First-principles data

With DFT-HSE06, we obtain for AlSrSb₂ [C2/c] a calculated minimum direct band gap of 1.00 eV, a calculated SOC-corrected band gap of 0.85 eV and a calculated lowest direct energy gap with spin–orbit effects of 0.93 eV.
With DFT-r2SCAN, we obtain for Al₃Dy₂Si₂ [C2/m] a shear modulus of 72.4 GPa, an E-modulus of 173 GPa, a negative ratio of transverse to axial strain of 0.19, a density of 5.81 g/cm^3, a bulk modulus under hydrostatic loading of 93.8 GPa and a universal elastic anisotropy index of 0.19.
With r²SCAN+U, we obtain for TiMnSr₂O₆ [P4/mmm] a mean Bader atomic volume of strontium of 15.0 Å^3, a mean Bader atomic volume of manganese of 6.6 Å^3, a mean Bader atomic volume of titanium of 6.5 Å^3 and a mean Bader atomic volume of oxygen of 11.9 Å^3.
Calculations on Zn₆PdSc₂ [C2/m] with DFT-r2SCAN yield an unscreened intraband plasma energy of 4.08 eV, a smallest principal value of unscreened ħω_p of 3.48 eV, a lowest bulk plasmon energy of 12.64 eV, a LSPR quality factor −ε′/ε″ (λ = 633 nm) of 0.41, a solar absorptance αs (opaque) of 36 % and a T_vis of a 10 nm film of 28 %.
Calculations on C4H12Cl4FeN [Pma2] with DFT-HSE06 yield a calculated minimum direct band gap of 3.82 eV.
With DFT-r2SCAN, we obtain for Sn₂InPd₉ [P4/mmm] a density of states at the Fermi level with spin-orbit coupling of 0.56 per eV per atom.
With DFT-r2SCAN, we obtain for MgPtSc2O6 [R-3] an energy above the hull (EAH) of 105 meV per atom, a cohesive energy of the solid of 5.89 eV atom⁻¹, a density of 5.91 g/cm^3 and an energy of formation including the spin-orbit interaction of -2.647 eV atom⁻¹.
Calculations on SnIn₂Ag₅ [I4/mmm] with DFT-r2SCAN yield a per-atom electron population of the occupied Ag(4d) states of 9.8, an occupied Ag 4d band center relative to the Fermi level of -5.23 eV, a per-atom electron population of the occupied In(5s) states of 1.3, an occupied In 5s band center relative to the Fermi level of -5.87 eV, a per-atom electron population of the occupied In(5p) states of 2.4 and an occupied In 5p band center relative to the Fermi level of -3.64 eV.